DFT results

r²SCAN+rVV10 run on clean TiN (100) facet, (2,4-dimethylpentadienyl)(ethylcyclopentadienyl)ruthenium adsorbed on a full inhibitor layer of pyridine (bound by pyridine → C5H4N* + ½ H2; 4.5 per nm²), supercell area of 1.78 nm² finished: shortest distance from the molecule's Ru to an inhibitor's H = 2.92 Å, height of the precursor's Ru above the undisturbed layer's top heavy atom = 3.1 Å, net Bader charge of the adsorbed molecule = 0.01 e